Simulation summary

- atomic iodine overlayer on the Ni/Si-terminated (010) surface of NiSi (b < a < c setting), 1.16 nm² surface supercell: harmonic free energies on RPBE//rev-vdW-DF2 (remark: not checked against measurements; rough, and ignores reactions) equilibrium coverage at 200 °C and 10 Pa I2 6.1 per nm², equilibrium coverage at 300 °C and 10 Pa I2 5.2 per nm², equilibrium coverage at 400 °C and 10 Pa I2 4.3 per nm²
- one hydrogen atom introduced into the amorphous Ru50Ta50 structure, single-cell value, strongest binding site, Ta neighbor distances 1.95/1.97/1.98/2.08 Å, w/o ZPE: r2SCAN meta-GGA (remark: this method missed its lab check on diffusion barriers; a learned potential made the glass) solution energy per atom at the most stable site relative to H2 gas -0.46 eV
- amorphous In-Ga-Zn oxide (In:Ga:Zn = 1:3:2), O atom (neighbours Ga at 1.87 Å (which has 3 O), Ga at 1.88 Å (5 O), Zn at 2.26 Å (5 O), Zn at 2.37 Å (5 O); 2.94 Å from the defect) at an O vacancy holding one H (charge 0; as H on metal; the missing O was bonded to 1 In and 2 Ga; nearest metals Ga at 1.6 Å, Ga at 1.9 Å, In at 2.5 Å, Zn at 3.3 Å and In at 3.5 Å): LAK on r2SCAN geometries (remark: not checked against measurements; a learned potential made the glass; it may ionize in a larger cell; this form is never the stable one in HSE06) one-third of the trace of the ¹⁷O hyperfine tensor -75.3 MHz, smallest-magnitude principal value of the ¹⁷O hyperfine tensor -67.7 MHz, principal ¹⁷O hyperfine coupling constant of intermediate magnitude -68.0 MHz, principal ¹⁷O HFCC (largest in magnitude) -90.4 MHz
- amorphous-phase InGaZnO4, O atom (bonded to 1 In, 1 Ga and 2 Zn; 2.90 Å from the defect) (the lower in coupling of 2 such) at interstitial H (charge -1; as H on metal; nearest metals Zn at 1.7 Å, Zn at 1.7 Å, Zn at 2.6 Å, Zn at 2.8 Å and Zn at 3.3 Å): HSE06 on r2SCAN geometries (remark: such values missed their lab check; a learned potential made the glass; usually not the lowest form at this charge; includes a lasting rearrangement of the glass) ¹⁷O C_Q -2.46 MHz